Calculated properties

## InSb, substitutional Ge on the In site (GeIn), 1 in 16
MACE-MPA-0 (machine-learned potential) results
substitution energy: 0.84 eV

## triclinic Cu2InAlSSe3 (P1), neutral interstitial Xe (Xe_i), 40-atom cell, from the pure elements
HSE06 hybrid DFT results
remark: doubtful: it includes the strain energy of another functional's geometry
defect formation energy: 4.92 eV

## hexagonal SrLa2Cu6 (P6/mmm)
r2SCAN meta-GGA results
calculated band gap: 0.00 eV

## monoclinic InAl3As3Sb (Pm), neutral Sb-on-As antisite (SbAs) (next to 3 Al and 1 In), 32-atom cell
r2SCAN meta-GGA results
calculated widest gap near the Fermi level: 1.117 eV
calculated gap between filled and empty levels: 1.117 eV

## CsCl-type IrAl, substitutional Mo on the Ir site (MoIr), 12.5% Mo
r2SCAN meta-GGA results
density of states within about 0.4 eV of the Fermi level: 0.354 states/eV per atom

## orthorhombic ZrSSe (Pnma), (010) face, 5.8 Å film
HSE06 hybrid DFT results
calculated band gap: 1.46 eV
measured: ZrSSe (P-3m1): band gap 1.46 eV (single crystal, n-type, approximate)

## tetragonal LaZnNiGe2 (I-4m2)
DFT (PBEsol) results
energy of formation: -0.65 eV per atom

## monoclinic Pb3Se2Te (P2/m), (110) face, 11.4 Å film
mBEEF results
calculated band gap: 0.74 eV